Relaxed structures from a DFT study of these cases:
- bulk polar (Pca21) HfO2; stress-free
- bulk hcp Ru; stress-free
- a shorted capacitor of polar (Pca21) HfO2 (001) between Ru(0001) electrodes; 8 cation planes thick, hcp Ru strained to fit the film, abrupt single-domain model

They can include metastable forms, forms that only their symmetry keeps from distorting, and reference structures, such as a clean host or a free molecule. Many lattices were held, and may come from another functional. Learned potentials proposed many of the starting structures, and made any amorphous part.

A periodic stack of film and electrode (48 Hf, 96 O and 78 Ru atoms), relaxed in r2SCAN+rVV10 with its third lattice vector free:
222
Lattice="5.2214 5.0118 0 -5.2214 10.0236 0 0.6964 2.3814 33.6989" pbc="T T T"
Hf -0.026 4.697 0.016
Hf 2.586 7.487 0.001
Hf -0.032 9.694 0.002
Hf -2.672 12.456 0.053
O -1.773 5.742 0.569
O 3.46 5.749 0.628
O 0.851 6.436 0.632
O 0.859 1.451 0.696
O -1.756 10.771 0.661
O 0.853 11.427 0.654
O -1.103 13.405 1.083
O -3.699 8.848 1.217
O 1.505 8.807 1.236
O -1.126 3.378 1.272
O 1.471 3.8 1.293
O -1.107 8.376 1.269
Hf 0.313 12.436 2.447
Hf -2.31 4.783 2.492
Hf 2.922 4.791 2.476
Hf 0.314 7.427 2.502
Hf -2.292 9.78 2.512
Hf 0.305 2.452 2.558
O -0.545 5.719 3.145
O 4.68 5.726 3.147
O -3.153 6.495 3.146
O 2.079 6.481 3.159
O -0.536 10.745 3.163
O -3.155 11.495 3.169
O -3.855 8.815 3.727
O 1.377 8.826 3.74
O -1.244 13.408 3.68
O -1.243 3.401 3.762
O 1.377 3.826 3.772
O -1.232 8.4 3.758
Hf -0.039 4.766 5.032
Hf -2.653 7.458 5.016
Hf 2.574 7.458 5.027
Hf -0.035 9.773 5.021
Hf -2.639 12.471 5.012
Hf -0.033 14.786 4.998
O 0.808 1.48 5.648
O -1.804 5.731 5.661
O 3.422 5.728 5.655
O 0.807 6.495 5.659
O -1.799 10.741 5.66
O 0.813 11.498 5.665
O -1.097 13.413 6.238
O -1.104 3.39 6.271
O 1.509 3.815 6.271
O -1.104 8.401 6.268
O -3.714 8.834 6.254
O 1.508 8.83 6.265
Hf 0.314 2.442 7.533
Hf 2.925 4.77 7.526
Hf 0.309 7.456 7.534
Hf -2.299 9.779 7.529
Hf 2.92 9.78 7.535
Hf 0.311 12.465 7.525
O -0.531 5.724 8.165
O 4.692 5.724 8.162
O 2.081 6.497 8.162
O -0.531 10.736 8.165
O -3.141 11.509 8.163
O 2.078 11.51 8.167
O -1.231 3.389 8.782
O 1.38 3.823 8.781
O -1.232 8.401 8.781
O -3.843 8.832 8.773
O 1.379 8.832 8.78
O -1.232 13.411 8.767
Hf -0.037 4.766 10.044
Hf -2.65 7.456 10.042
Hf 2.571 7.456 10.044
Hf -0.042 9.775 10.043
Hf -2.65 12.472 10.042
Hf -0.038 14.791 10.039
O 0.793 1.501 10.652
O -1.816 5.715 10.66
O 3.403 5.712 10.651
O 0.793 6.51 10.66
O -1.817 10.726 10.657
O 0.794 11.516 10.659
O -1.111 3.384 11.298
O 1.499 3.83 11.298
O -1.111 8.396 11.3
O -3.722 8.835 11.29
O 1.499 8.841 11.297
O -1.113 13.409 11.288
Hf 0.318 2.44 12.547
Hf 2.93 4.783 12.547
Hf -2.297 9.786 12.543
Hf 2.93 9.78 12.543
Hf 0.309 12.453 12.536
Hf 0.325 7.456 12.552
O -0.496 5.694 13.123
O 4.739 5.674 13.095
O 2.129 6.557 13.105
O -0.497 10.686 13.12
O 2.109 11.543 13.124
O -3.099 11.561 13.097
O 1.402 3.847 13.819
O -1.222 8.373 13.824
O 4.016 8.403 13.824
O 1.401 8.859 13.829
O -1.21 13.385 13.811
O 1.389 13.861 13.807
Hf -0.032 4.794 15.038
Hf -2.691 7.459 15.023
Hf -0.086 9.743 15.046
Hf -2.675 12.471 15.028
Hf -0.069 14.768 15.03
Hf 2.571 7.485 15.054
O 3.333 5.646 15.418
O 0.723 1.551 15.453
O -1.855 5.698 15.541
O 0.741 6.62 15.469
O -1.924 10.635 15.477
O 0.704 11.541 15.495
O 1.433 3.864 16.369
O -1.218 8.326 16.41
O 4.081 8.404 16.352
O 1.443 8.944 16.378
O -1.221 13.373 16.359
O 1.381 13.793 16.354
Hf 0.302 2.351 17.43
Hf 2.914 4.888 17.424
Hf -2.427 9.809 17.445
Hf 0.199 12.314 17.441
Hf 0.375 7.46 17.458
Hf 2.99 9.86 17.462
O 2.349 6.814 17.628
O -3.047 11.691 17.747
O -0.381 15.522 17.687
O -0.312 5.62 17.755
O -0.56 10.473 17.809
O 2.017 11.55 17.911
Ru 2.775 7.009 19.818
Ru 0.302 5.803 19.917
Ru -1.067 10.167 19.94
Ru -3.164 11.691 19.902
Ru -0.374 15.495 19.883
Ru -0.01 3.201 20.027
Ru 2.363 4.277 20.017
Ru -1.552 7.529 20.008
Ru 0.846 8.586 20.036
Ru 1.325 11.352 20.006
Ru -0.763 12.898 20.022
Ru 1.644 13.98 19.985
Ru 3.187 9.637 20.134
Ru 0.509 1.727 22.026
Ru 3.307 5.587 22.02
Ru 1.301 7.118 22.033
Ru -2.689 10.228 22.045
Ru 0.886 4.432 22.122
Ru -1.113 5.994 22.114
Ru 3.697 8.241 22.126
Ru -0.703 8.669 22.064
Ru -0.279 11.421 22.088
Ru 2.12 12.569 22.111
Ru -2.316 12.905 22.1
Ru 0.102 14.08 22.083
Ru 1.7 9.836 22.153
Ru -0.013 3.146 24.244
Ru 2.398 4.323 24.213
Ru 0.389 5.876 24.233
Ru 2.784 7.004 24.235
Ru 0.789 8.555 24.232
Ru -1.209 10.123 24.235
Ru 1.199 11.281 24.245
Ru -3.236 11.633 24.222
Ru 1.602 13.984 24.224
Ru -0.417 15.52 24.204
Ru -1.62 7.42 24.251
Ru 3.202 9.716 24.256
Ru -0.812 12.813 24.255
Ru 0.894 4.415 26.387
Ru 3.307 5.566 26.375
Ru -1.111 5.97 26.403
Ru 1.299 7.146 26.387
Ru 3.724 8.284 26.415
Ru -0.719 8.669 26.385
Ru 1.703 9.834 26.39
Ru -2.728 10.2 26.394
Ru -0.315 11.358 26.393
Ru 2.095 12.527 26.434
Ru -2.326 12.902 26.386
Ru 0.083 14.066 26.387
Ru 0.487 16.747 26.408
Ru 2.82 7.023 28.443
Ru 2.368 4.319 28.525
Ru 0.404 5.882 28.468
Ru -0.829 12.816 28.549
Ru -1.618 7.419 28.571
Ru 0.798 8.567 28.565
Ru 3.195 9.679 28.568
Ru -1.228 10.051 28.555
Ru 1.194 11.258 28.551
Ru -3.241 11.603 28.553
Ru 1.573 13.94 28.588
Ru -0.467 15.464 28.62
Ru 0.02 3.149 28.654
O 1.701 5.257 30.321
Ru -1.034 5.926 30.565
Ru 3.675 8.251 30.605
Ru -0.701 8.593 30.624
Ru -2.737 10.109 30.647
Ru -0.393 11.328 30.587
Ru -2.368 12.917 30.617
Ru 1.38 7.222 30.709
Ru 1.732 9.833 30.679
Ru 0.041 13.878 30.658
Ru 0.492 16.633 30.697
Ru 2.129 12.455 30.768
Ru 3.515 5.495 31.164
Ru 0.609 3.942 31.327
O 2.026 11.069 32.423
O -0.419 5.591 32.507
O 2.171 6.348 32.525
O -3.461 10.877 32.464
O -0.68 11.013 32.551
Hf -1.965 9.881 33.667
Hf 0.704 17.211 33.671
